At the DFT-r2SCAN level, CsNa4Cu3Cl12 (Im-3) shows a mean Cu spin moment together with the spin it induces in its surroundings of 0.67 Bohr magnetons.